Simulation summary

| Crystal | Case | Method | Remark | Distance from the attacked Zr to the leaving O [Å] | Distance from the attacked Zr to the molecule's Br [Å] | Distance from the molecule's Br to the transferred H [Å] | Distance from the leaving O to the transferred H [Å] |
|---|---|---|---|---|---|---|---|
| amorphous ZrO2 | reaction Zr-O + HBr → Zr-Br + H-O of one molecule with one Zr-O bond, at one 2.38 Å bond picked as typical, with the attacked Zr bonded to 6 O, and the leaving O to 4 Zr at angles of 86°, 92° and 92° to the bond, in the product | r2SCAN+rVV10 | a learned potential made the glass; other bonds change too; the molecule falls apart with no barrier | 3.28 | 2.74 | 2.57 | 0.97 |